First-principles data

| Formula | Symmetry | System | Functional | Remark | Formation energy [eV/atom] | experiment |
|---|---|---|---|---|---|---|
| ordered Ni2Ge0.5Si0.5 | P4/mmm | - | MS2 | doubtful: it includes the strain energy of another functional's geometry | -0.2 | - |
| Mo3Ir | Pm-3n | - | r2SCAN+SOC | - | -0.1 | - |
| WC-type TaC | P-6m2 | - | MS-PBEl | doubtful: it includes the strain energy of another functional's geometry | -0.2 | TaC (phase not stated): formation enthalpy = -144.1 kJ/mol (single crystal, 298.15 K, extrapolated to x = 1 from TaC_x data, oxygen bomb calorimetry) |
| ordered Cu5Al0.5In0.5 | P-62m | superlattice with a 2 + 2 repeat | r2SCAN | - | -0.1 | - |
| TaRuGe | Pnma | - | r2SCAN+SOC | doubtful: it includes the strain energy of another functional's geometry | -0.4 | - |
| CuAu-type CuInSe2 | - | - | PBEsol | - | -0.4 | CuInSe2 (I-42d): formation enthalpy = -200 kJ/mol |
| MgSnSi2O6 | - | sheet | MS1 | doubtful: it includes the strain energy of another functional's geometry | -2.4 | - |
| FeCo4Pt | Amm2 | - | PET-OMat-S (machine-learned potential) | - | 0.0 | - |